- cubic Ga2Ta3N (P4132), (210) facet: r2SCAN WF 4.1 eV
- monoclinic Ti7Zr5O24 (Pc): r2SCAN+rVV10 B_0 193 GPa
- fluoroperovskite cesium calcium fluoride: r2SCAN volumetric mass density 4.15 g/cc, energy above the lowest-energy combination of other phases -11 meV per atom, atomization energy per atom 4.82 eV/atom
- tetragonal Ni2ZrSi2 (I4/mmm), (103) facet, treated as non-magnetic: r2SCAN WF 4.4 eV
- orthorhombic TiZr2N (Immm): PBEsol volumetric mass density 6.17 g/cc, energy above the lowest-energy combination of other phases 33 meV per atom, DOS at E_F 0.75 per eV per atom
- orthorhombic In3Cu2Sr3 (Cmcm): r2SCAN net magnetization 0.0 μB per atom
- trigonal Al2Ga4O9 (P-3c1): r2SCAN net magnetization 0.0 μB per atom
- Sr2NiUO6 (P21/c), (010) surface: band alignment (HSE06, as a correction to r2SCAN+U+rVV10) (remark: about 1.9 eV more on a face of like energy) HSE06 conduction band offset relative to InP for the most stable surface 0.73 eV
- tetragonal Rh2TbGe2 (I4/mmm), (001) facet: r2SCAN γ_surf 1.3 J/m2
- Ag3BiTe4 (I-42m), (111) surface: r2SCAN+rVV10 γ_surf 0.3 J/m2
- orthorhombic Mo2Ti4Si5 (Ibam): r2SCAN formation energy per atom -0.7 eV/atom
- alpha-BaZn2As2 (Pnma), (012) surface: r2SCAN+rVV10 γ_surf 0.8 J/m2
- Sr5W3O14 (Aea2): G0W0 with spin-orbit coupling calculated band gap E_g 4.4 eV
- orthorhombic PtScGe (Pnma), (201) facet: r2SCAN WF 3.9 eV
- rhombohedral Ni4Sb3Te5 (R3), (3-1-21) facet, treated as non-magnetic: r2SCAN+rVV10 γ_surf 0.7 J/m2
- orthorhombic Ba2NaO (Cmme): r2SCAN net magnetization 0.0 μB per atom
- cubic ordered ZnTe0.25Se0.75 (P-43m): HSE06+D3 formation energy per atom -0.7 eV/atom
- ScCr(BO3)2 (R-3): r2SCAN+U volumetric mass density 3.81 g/cc, energy above the lowest-energy combination of other phases 2 meV per atom
- rhombohedral La2NI2 (R-3m): r2SCAN+rVV10 (remark: the magnetic order is undecided) net magnetization 0.0 μB per atom
- triclinic magnesium pyroborate: r2SCAN net magnetization 0.0 μB per atom
- spinel Rh2MnO4: r2SCAN+U shear modulus μ 51 GPa, Young modulus 139 GPa
- Re2N (P63/mmc): r2SCAN net magnetization 0.0 μB per atom
- ilmenite-type manganese metastannate (R-3): r2SCANh calculated band gap E_g 2.1 eV
- rhombohedral Ga2SrBr6 (R3): r2SCAN+rVV10 electron polaron level depth (E_CBM − ε_pol) 2.39 eV, self-trapping energy of the electron polaron 0.91 eV, energy gain from electron self-localization on a metal or metalloid atom 0.91 eV